First-principles data

HSE06 ΔSCF run on HfO2 on In3GaZn2O8 (both amorphous), O atom (bonded to 3 In at 2.05 to 2.25 Å and 1 Hf at 2.26 Å; 0.7 Å into the amorphous In3GaZn2O8 from the interface) in a stack (remark: atoms' shifts narrowly missed their lab check; one small model of the interface) finished: O 1s chemical shift from the average binding energy in the bulk-like region of the amorphous In3GaZn2O8 = 0.06 eV
scalar-relativistic MP2 run on isolated neutral Pt–Au diatomic system, lowest-lying state found, measured from the free-atom dissociation limit (remark: not checked against measurements; lacks spin-orbit coupling, which matters here) finished: interaction energy ΔE_int at 2 Å = 0.273 eV, interaction energy ΔE_int at 2.2 Å = -1.958 eV, interaction energy ΔE_int at 2.4 Å = -2.527 eV